Crystal & Symmetry & Theory & Magnetization M [Bohr magnetons per atom] \\
\hline
Na2ZnPCl & P63/mmc & r2SCAN & 0.00 \\
BaSbH & P4/nmm & r²SCAN+rVV10 & 0.00 \\